Computed values

When the reaction Zn* + 2 F* + SiBr4(g) → ZnFBr(g) + SiFBr3(g) at the added Zn atom (originally bonded to 5 F) on ZnF2(110) with one added ZnF2 unit (1.65 nm² cell) is calculated with HSE06-D3(BJ)//r²SCAN+rVV10 (remark: r2SCAN+rVV10 missed its lab check on which materials etch), the ΔE_rxn per atom removed (overall reaction) is 0.83 eV. When the reaction Sn* + 4 F* + H(Me2amd)(g) → Sn vacancy + SnF3(Me2amd)(g) + HF(g) (Me2amd = N,N'-dimethylacetamidinate) at a top Sn atom (originally bonded to 5 O and 1 F) on fluorinated rutile SnO2(110), with 9.3 F per nm² (1.29 nm² cell) is calculated with RPBE//r²SCAN+rVV10 (remark: r2SCAN+rVV10 missed its lab check on which materials etch; sensitive to the slab's thickness), the ΔE_rxn per atom removed (overall reaction) is 2.27 eV. When the reaction Ga* + 3 F* + 2 N2H4(g) → Ga vacancy + GaF3(N2H4)2(g) at a top Ga atom (originally bonded to 5 F) on fivefold-coordinated site on GaF3(01-12) (2.01 nm² cell) is calculated with HSE06-D3(BJ)//r²SCAN+rVV10 (remark: not checked against measurements), the ΔE_rxn per atom removed (overall reaction) is 1.59 eV. When the etch reaction LiF(s) + N2H4(g) → LiF(N2H4)(g) of bulk LiF crystal (space group Fm-3m) is calculated with rev-vdW-DF2//r²SCAN+rVV10 (remark: only r2SCAN+rVV10 has a lab check's verdict), the ΔE_rxn per atom removed (overall reaction) is 1.74 eV.